Compound	Space group	Case	Theory	Remark	Result	observed
Zn15Mg2Na2	R-3m	-	r²SCAN	-	ρ 5.77 g cm⁻³; ΔE vs. competing phases 60 meV per atom; cohesive energy (E_coh) 1.51 eV atom⁻¹; total DOS at the Fermi energy 0.26 per eV per atom	-
Li2Mo6N9H	P3m1	-	r²SCAN	-	net magnetic moment μ 0.0 μB/atom	-
Sb2SiO5	C2/c	-	r2SCAN+rVV10	-	net magnetic moment μ 0.0 μB/atom	-
MnCoRbO4	P2_1/m	temperature: 300	r2SCAN+U	without scattering by spins	r2SCAN+U Boltzmann-transport lattice thermal conductivity κl along the highest-κ direction at room temperature 31.64 W/m·K; directionally averaged isotopically pure lattice thermal conductivity κ_lat at room temperature from the Boltzmann transport equation with r²SCAN+U 21.14 W/m·K; lattice thermal conductivity along the a axis at room temperature from the Boltzmann transport equation with r2SCAN+U 28.31 W/m·K; r2SCAN+U phonon thermal conductivity in the b direction at room temperature from the Boltzmann transport equation 31.64 W/m·K; κph ∥ c (300 K, BTE, r2SCAN with Hubbard U) 4.58 W/m·K	-
Ru4BaB4	P4_2/n	-	r2SCAN, with independent particles	-	imaginary part of the film's refractive index at 193 nm 1.75; Re(ñ) of the film at 193 nm 1.53; thickness needed to block 193 nm light to OD 3 62 nm	-
LuLiF4	I4_1/a	-	r2SCAN, of the electrons alone, at long wavelengths	-	birefringence 0.028; RI 1.510	refractive index = 1.468 (scheelite, at 632.8 nm, in the basal plane, 300 K)
ZnWMoN4	R3m	-	HSE	-	computed Eg 1.7 eV	-
CuCsGeSe3	P4cc	temperature: 100	r²SCAN	-	four-phonon scattering fraction for heat-carrying modes at 100 K from the Boltzmann transport equation with r2SCAN 7.7 %; mean free path above which phonons carry half of the heat at 100 K (Boltzmann transport, r²SCAN) 11.9 nm	-
ZnHfN2	P3m1	-	HSE	-	formation energy -1.1 eV atom⁻¹	-
Ti3VB6	Amm2	-	r²SCAN	-	ρ 4.79 g cm⁻³; ΔE vs. competing phases 7 meV per atom; cohesive energy (E_coh) 6.61 eV atom⁻¹; total DOS at the Fermi energy 0.26 per eV per atom	-
ordered ZnSb1.5As0.5	P4_1	-	r²SCAN	-	formation energy -0.1 eV atom⁻¹	-
Nb2CuHS4	Pmma	-	an independent-particle absorption spectrum (r2SCAN, shifted to HSE06's gap)	-	computed absorption onset offset E_onset − Eg 0.80 eV; birefringence Δn at 589 nm 0.928; RI at 589 nm 4.56	-